When a neutral Ni-on-Co antisite (Ni<sub>Co</sub>) in SrCoNiP<sub>2</sub> (I-4m2, No. 119) (25 atoms/cell) is calculated with GGA-PBEsol, the D(E) averaged from about 0.4 eV below to about 0.4 eV above E<sub>F</sub> is 0.785 states/eV per atom, the net spin magnetisation per cell is 0.000 μ_B and the highest spin moment of any atom is 0.000 μ_B.

We ran r²SCAN on the KAsSeO<sub>6</sub>(11-20) surface (P312, No. 149) (slab thickness = 7.3 Å) and found that its VBM depth below vacuum is 7.59 eV.

When the Zr<sub>2</sub>InAl(100) surface (I4/mmm, No. 139) (slab thickness = 4.3 Å) is calculated with r²SCAN, the surface energy per unit area is 1.46 J/m^2.

When Br3CdCl3RbSb (P1, No. 1) is calculated with HSE06 (remark: doubtful: it includes the strain energy of another functional's geometry), the mixing enthalpy with respect to P312 RbCdSbCl<sub>6</sub> and P312 RbCdSbBr<sub>6</sub> is 0.545 meV per atom.

When Nb-site Zr (Zr<sub>Nb</sub>) (site 1 of 2) in TaNb<sub>2</sub>WCo<sub>12</sub> (P3m1, No. 156) (1/6 substitution) is calculated with r²SCAN, the a-axis length is 5.109 angstrom, the cell parameter along the c axis is 8.215 angstrom, the average distance from the impurity site to the 12 nearest atoms is 2.606 angstrom and the atomic volume change ΔΩ/Ω<sub>0</sub> is 0.568 %.

We ran rev-vdW-DF2 on Au-site Ag (Ag<sub>Au</sub>) in HfAuIn (F-43m, No. 216) (1/16 substitution) (remark: doubtful: it includes the strain energy of another functional's geometry) and found that its substitution energy is 1.50 eV.

When Co<sub>2</sub>NiGa<sub>3</sub> (P4/mmm, No. 123) is calculated with r²SCAN+rVV10, the D(E) averaged from about 0.2 eV below to about 0.2 eV above E<sub>F</sub> is 0.448 states/eV per atom.

We ran HSE06 on Sc<sub>14</sub>Hf<sub>14</sub>Ir<sub>19</sub>Pd<sub>2</sub> (P1, No. 1) (far configuration) and found that its D(E) averaged from about 0.4 eV below to about 0.4 eV above E<sub>F</sub> is 0.256 states/eV per atom.